Computed values

Formula; Case; Functional; Remark; Shortest bond from adsorbate Si to surface Ti [Å]
SiH2(NEt2)2 adsorbed on bare TiN(111), ending in Ti; 0.68 intact molecules per nm²; vdW-DF2; at best metastable, as a reacted form is lower in r2SCAN+rVV10; 2.59